compound, system, method, remark, initial-state Zn 1s core-level shift (CLS) from the mean Zn binding energy in the defect-free film [eV], change in the atom's initial-state Zn 1s binding energy on introducing the defect [eV]
underdense amorphous InGaZnO4 of density 5.53 g/cm³, "Zn atom (bonded to 4 O; to 5 O without the defect; 2.13 Å from the defect) at an O vacancy (charge +2; the missing O was bonded to 1 In, 1 Ga and 1 Zn; nearest metals Ga at 2.0 Å, Zn at 2.1 Å, In at 2.3 Å, Ga at 2.6 Å and Ga at 3.3 Å)", DFT (r2SCAN), "not checked against measurements; a learned potential made the glass; includes a lasting rearrangement of the glass; without the cell's charged background, about 0.2 eV higher per unit of positive charge; with the core hole its sign may differ", 0.16, 0.43